Simulation summary

- reaction Rh(C2H4)2(Cp)* → Rh(C2H4)2* + (Cp)* on Rh(111) precovered with 5.1 O per nm², 1.57 nm² cell: harmonic transition-state theory on optB88-vdW//rev-vdW-DF2 (remark: the same calculation in rev-vdW-DF2 missed its lab check on clean surfaces' barriers; only an estimate, as no saddle converged; may be too fast, as any rise to the separated fragments isn't counted) log10 of the forward rate constant in s⁻¹ at 200 °C 2.0, log10 of the forward rate constant in s⁻¹ at 300 °C 3.8, log10 of the forward rate constant in s⁻¹ at 400 °C 5.0
- ZrCl4* + AlCl2* → AlCl3* + ZrCl3* on the Al-terminated (110) surface of D0₂₃ ZrAl3: harmonic transition-state theory on r2SCAN+rVV10//rev-vdW-DF2 (remark: the same calculation in rev-vdW-DF2 missed its lab check on barriers; close to its periodic image, so may depend on the cell's size) log10 of the forward rate coefficient in s⁻¹ per surface site at 200 °C, for unit coverages of the reactants 6.2, log10 of the forward rate coefficient in s⁻¹ per surface site at 300 °C, for unit coverages of the reactants 7.3, log10 of the forward rate coefficient in s⁻¹ per surface site at 400 °C, for unit coverages of the reactants 8.1, log10 of the reverse reaction rate per site in s⁻¹ at unit coverages and 300 °C 11.7